Calculated properties

Compound & Case & Method & Remark & Result \\
\hline
bare Si(100) slab with p(2×2) dimer buckling & surface Si atom (bonded to 3 Si, and to F of the adsorbate; 0.3 Å below the adsorbate-free surface's top heavy atom; one of 2 alike) beside reacted XeF2 (split into Xe (with no bond to the surface) and 2 × F (on Si)), areal coverage of 0.85 per square nanometer & HSE06 ΔSCF on r2SCAN+rVV10 geometries & its lab check passed, but had no case like this; other products may be lower & Si 2p3/2 core-electron binding energy (CEBE) from the adsorbate-free substrate's vacuum level on a scale anchored to one measured line 105.33 eV; Si 2p3/2 binding energy shift relative to the substrate peak 1.03 eV \\
dehydrated a-SiO$_2$ (strained, exposed Si sites, 1.4 free OH nm⁻²) & Si atom (in F3Si; bonded to 3 F, and to O of the surface) of reacted SiF4 (split into F3Si (on O) and F (on Si)), areal coverage of 0.69 per square nanometer & PBEsol ΔSCF on r2SCAN+rVV10 geometries & its lab check passed, but had no case like this; one small patch, and a learned potential made the glass; the surface is metastable, as it has a lower form; other products may be lower & Si 2p3/2 core-electron binding energy (CEBE) from the adsorbate-free substrate's vacuum level on a scale anchored to one measured line 110.22 eV; Si 2p3/2 binding energy shift relative to the substrate peak 1.65 eV \\
bare C54-TiSi2(001) & Si atom (bonded to 3 H, and to Si and Ti of the surface) of intact adsorbed Si2H6, coverage 0.64 per nm² & PBEsol ΔSCF on r2SCAN+rVV10 geometries & its lab check passed, but had no case like this; the thin slab distorts; the surface is metastable, as it has a lower form; partly dissociated, with a bond stretched by over 18%; at best metastable, as a reacted form is lower & Si 2p3/2 XPS peak position on a Fermi-referenced binding-energy scale calibrated with one measured line 99.96 eV; Si 2p3/2 binding energy shift relative to the substrate peak 0.80 eV \\
bare CoSi2(111), ending in a Si-Co-Si trilayer & surface Si atom (bonded to 3 Co and 3 Si, and to Cl of the adsorbate; 0.1 Å below the adsorbate-free surface's top heavy atom) beside adsorbed atomic Cl, coverage 0.91 per nm² & r2SCAN ΔSCF on r2SCAN+rVV10 geometries & its lab check passed, but had no case like this & Si 2p3/2 XPS peak position on a Fermi-referenced binding-energy scale calibrated with one measured line 99.50 eV; Si 2p3/2 binding energy shift relative to the substrate peak 0.12 eV; Si 2p3/2 CLS in the initial-state approximation, relative to the substrate peak 0.22 eV; core-hole screening contribution to the Si 2p3/2 BE shift relative to the substrate signal -0.10 eV \\
bare Pnma-NiSi(010) (shortest cell edge along b) & surface Si atom (bonded to 4 Ni and Si; level with the surface's top heavy atom; one of 4 alike) & RPBE ΔSCF on r2SCAN+rVV10 geometries & its lab check passed, but had no case like this; the thin slab distorts; the surface is metastable, as it has a lower form & Si 2p3/2 XPS peak position on a Fermi-referenced binding-energy scale calibrated with one measured line 99.10 eV; Si 2p3/2 binding energy shift relative to the substrate peak -0.57 eV \\
bare Si$_{0.5}$Ge$_{0.5}$(100) in the p(2×2) buckled-dimer reconstruction & surface Si atom (bonded to Si and 3 Ge; 1.6 Å below the surface's top heavy atom) & r2SCAN ΔSCF on r2SCAN+rVV10 geometries & one random arrangement of the alloy & vacuum-referenced Si 2p3/2 core-level binding energy calibrated against one experimental peak 104.17 eV; Si 2p3/2 binding energy shift relative to the substrate peak -0.03 eV; Si 2p3/2 CLS in the initial-state approximation, relative to the substrate peak 0.04 eV; core-hole screening contribution to the Si 2p3/2 BE shift relative to the substrate signal -0.07 eV \\
bare β-Si3N4(0001) & surface Si atom (bonded to 3 N, and to O of the adsorbate; 0.1 Å below the adsorbate-free surface's top heavy atom) beside reacted MeOH (split into CH3O (on Si) and H (on N)), coverage 0.67 per nm² & HSE06 ΔSCF on r2SCAN+rVV10 geometries & its lab check passed, but had no case like this; the surface is metastable, as it has a lower form; other products may be lower & Si 2p3/2 core-electron binding energy (CEBE) from the adsorbate-free substrate's vacuum level on a scale anchored to one measured line 107.32 eV; Si 2p3/2 binding energy shift relative to the substrate peak 0.51 eV \\
bare amorphous InGaZnO4 & Si atom (in H8NSi3; bonded to 2 H and N, and to O of the surface) of reacted trisilylamine (split into H8NSi3 (on O and Zn) and H (on Ga)), coverage 0.86 per nm² & PBEsol ΔSCF on r2SCAN+rVV10 geometries & its lab check passed, but had no case like this; one small patch, and a learned potential made the glass; other products may be lower & Si 2p3/2 core-electron binding energy (CEBE) from the adsorbate-free substrate's vacuum level on a scale anchored to one measured line 107.49 eV \\
bare (110)-oriented molybdenum surface & Si atom (bonded to 3 H and N, and to 2 Mo of the surface) of intact adsorbed trisilylamine, areal coverage of 0.89 per square nanometer & PBEsol ΔSCF on r2SCAN+rVV10 geometries & its lab check passed, but had no case like this; partly dissociated, with a bond stretched by over 18%; at best metastable, as a reacted form is lower & Si 2p3/2 XPS peak position on a Fermi-referenced binding-energy scale calibrated with one measured line 100.46 eV \\
pristine NiAl (110) facet & Si atom (bonded to 2 Ni and Al of the surface) of reacted SiI4 (split into Si (on Al and Ni) and 4 × I (on Al and Ni)), areal coverage of 1.08 per square nanometer & r2SCAN ΔSCF on r2SCAN+rVV10 geometries & its lab check passed, but had no case like this; other products may be lower & Si 2p3/2 XPS peak position on a Fermi-referenced binding-energy scale calibrated with one measured line 98.58 eV \\